First-principles data

## orthorhombic Na$_{5}$CaBr$_{7}$ [Cmcm]
r2SCAN+rVV10 results
vib. free energy (50 K): 21 meV/atom
vib. free energy (100 K): 15 meV/atom
vib. free energy (200 K): -12 meV/atom
vib. free energy (298 K): -50 meV/atom
vib. free energy (600 K): -211 meV/atom
vib. free energy (1000 K): -485 meV/atom

## Cs2Au2SnS4 [Fddd]
r2SCAN+rVV10 results
vib. free energy (50 K): 26 meV/atom
vib. free energy (100 K): 18 meV/atom
vib. free energy (200 K): -10 meV/atom
vib. free energy (298 K): -48 meV/atom
vib. free energy (600 K): -210 meV/atom
vib. free energy (1000 K): -483 meV/atom

## ScCu2 [I4/mmm]
r2SCAN results
vib. free energy (50 K): 30 meV/atom
vib. free energy (100 K): 26 meV/atom
vib. free energy (200 K): 7 meV/atom
vib. free energy (298 K): -23 meV/atom
vib. free energy (600 K): -159 meV/atom
vib. free energy (1000 K): -398 meV/atom

## tetragonal NbOCl$_{3}$ [P-42$_{1}$m]
r2SCAN+rVV10 results
vib. free energy (50 K): 44 meV/atom
vib. free energy (100 K): 40 meV/atom
vib. free energy (200 K): 23 meV/atom
vib. free energy (298 K): -5 meV/atom
vib. free energy (600 K): -128 meV/atom
vib. free energy (1000 K): -348 meV/atom